DFT results

Sr4AsI5 (No. 12) | rev-vdW-DF2 | formation energy per atom -1.91 eV atom⁻¹
half-Heusler HfIrSb (No. 216) | GGA-PBEsol | formation energy per atom -0.93 eV atom⁻¹
HRhS2 (No. 31) | GGA-PBEsol (remark: doubtful: it includes the strain energy of another functional's geometry) | formation energy per atom -0.40 eV atom⁻¹
LuCuGa (No. 194) | BEEF-vdW | formation energy per atom -0.46 eV atom⁻¹
AgHg2InSe3S (No. 8) | r²SCAN | formation energy per atom -0.37 eV atom⁻¹
ordered TaGe0.25Si1.75 (No. 25) | HSE (remark: doubtful: it includes the strain energy of another functional's geometry) | formation energy per atom -0.41 eV atom⁻¹
In2Al3P4Sb (No. 8) | LDA (remark: doubtful: it includes the strain energy of another functional's geometry) | formation energy per atom -0.36 eV atom⁻¹
Ti2CrMn2Fe (C2/m) | MACE-MPA-0 (machine-learned potential) | formation energy per atom -0.27 eV atom⁻¹
Zr3PdAl3Si2 (P-62m) | optB86b-vdW | formation energy per atom -0.74 eV atom⁻¹
W2TiS5Te (Cm) | LDA (remark: doubtful: it includes the strain energy of another functional's geometry) | formation energy per atom -0.94 eV atom⁻¹
NiZnGa (No. 74) | PET-OMat-S (machine-learned potential) | formation energy per atom -0.27 eV atom⁻¹
HfSn2S3Se3 (No. 146) | r²SCAN (remark: doubtful: it includes the strain energy of another functional's geometry) | formation energy per atom -0.81 eV atom⁻¹
Ag2ZnGeS3Te (No. 8) | WC | formation energy per atom -0.28 eV atom⁻¹
MgAl2Se4 (No. 82) | PBEsol+SOC (remark: doubtful: it includes the strain energy of another functional's geometry) | formation energy per atom -0.95 eV atom⁻¹
TaTi2W2Mo (No. 38) | LDA (remark: doubtful: it includes the strain energy of another functional's geometry) | formation energy per atom -0.04 eV atom⁻¹
KIO3 (Pmn21) | MACE-MPA-0 (machine-learned potential) | formation energy per atom -1.16 eV atom⁻¹ [experimental value: KIO3 (P1): formation enthalpy -501.4 kJ/mol (298 K)]